zinc-blende InP (space group F-43m) (-1% uniaxial strain along [111]) was studied in PBE+D3(BJ), where its hole mass (harmonic mean over directions) equals 0.114 m_e, its energy relative to the unstrained cell equals 0.832 meV/atom and its uniaxial stress, positive in tension equals -1.031 GPa. When unstrained InP (F-43m) is measured, the hole mass is 0.4 m_e (averaged).
Within PBE, příbramite (CuSbSe2) (space group Pnma) (+1.5% biaxial strain in the (001) plane) is found to have a volume of 25 Å³ per atom.
Within SevenNet-l3i5+D3(BJ) (machine-learned potential), SnSiO₃ (space group No. 8) is found to have a shear modulus (Hill average) of 37.04 GPa, a Young's modulus (Hill average) of 93.16 GPa, a Poisson's ratio (Hill average) of 0.258, a longitudinal speed of sound in a polycrystal of 4.716 km/s, a transverse speed of sound in a polycrystal of 2.694 km/s and an elastic Debye temperature of 382.2 K.
A two-dimensional structure of CrGeTe₃ (chromium germanium tritelluride) (biaxially strained in plane by -2.4%) was studied in PBE, where its work function equals 4.5 eV.